According to LAK on r2SCAN geometries, a Zn atom (bonded to 4 O; 3.85 Å from the defect) at an O vacancy (charge +2; the missing O was bonded to 1 In, 1 Ga and 1 Zn; nearest metals Ga at 2.1 Å, Zn at 2.1 Å, In at 2.5 Å, Ga at 3.0 Å and Zn at 3.4 Å) in InGaZnO4 (amorphous) (remark: such values missed their lab check; a learned potential made the glass) has a ⁶⁷Zn C_Q of 19.6 MHz. At the transition-state theory on HSE06-D3(BJ)//r2SCAN+rVV10 level, the etch step (*O)2Si(CH3)2 + HF(g) + HF(g) → (*O)SiF(CH3)2 + *OH + HF(g) (HF breaking the Si-O back bond, with a second HF as the proton's relay) on non-crystalline SiO2 carrying 4.1 Si-CH3 moieties per nm² (cleavage of the 1.65 Å bond of the Si initially coordinated by O at 1.64 and 1.65 Å and C at 1.84 and 1.85 Å, cell area 1.45 nm²) (remark: r2SCAN+rVV10 missed its lab check on barriers; may include the release of crowding strain; one patch of a glass that a learned potential made; one site of one small amorphous model) shows a log10 of the rate constant in s⁻¹ for reaction from the adsorbed state at 25 °C of -8.0, a log10 of the rate constant in s⁻¹ for reaction from the adsorbed state at 250 °C of 0.3 and a log10 of the rate constant in s⁻¹ for reaction from the adsorbed state at 600 °C of 4.6.